amorphous SiO2 with 4.1 F atoms/nm², C atom (bonded to H and 2 C; one of 3 alike) of intact adsorbed pyridine, adsorbed at an areal density of 0.69/nm² | PBEsol ΔSCF on r2SCAN+rVV10 geometries (remark: not checked against measurements; one small patch, and a learned potential made the glass; the surface is metastable, as it has a lower form) | C 1s core-level shift with respect to C with H and 2 C neighbors in free pyridine, mean over 3 such atoms 0.77 eV
surface-hydroxylated (0001) α-Al2O3 (areal density of bridging OH = 15.3 nm⁻²), C atom (bonded to H, 2 C and Mg; one of 3 alike) of intact adsorbed MgCp2, adsorbed at an areal density of 0.73/nm² | r2SCAN ΔSCF on r2SCAN+rVV10 geometries (remark: not checked against measurements; partly dissociated, with a bond stretched by over 18%) | ΔEB(C 1s) relative to C bound to H, 2 C and Mg in the free Mg(C5H5)2 molecule -3.18 eV | ΔEi of the C 1s level w.r.t. C bonded to H, 2 C and Mg in gaseous MgCp2 -2.24 eV | final-state relaxation contribution to the C 1s core-level binding-energy shift vs. gaseous MgCp2 (C bonded to H, 2 C and Mg) -0.94 eV